DFT results

YTi2N in Cmmm was studied in r²SCAN, where its mass density equals 4.95 g/cm³, its decomposition energy (negative if stable) equals 187 meV atom⁻¹, its atomization energy per atom equals 5.48 eV atom⁻¹ and its DOS at the Fermi level equals 0.91 per eV per atom.

Within r²SCAN, the (101) surface of L10 TiGa in P4/mmm is found to have an E_surf of 1.71 J m⁻².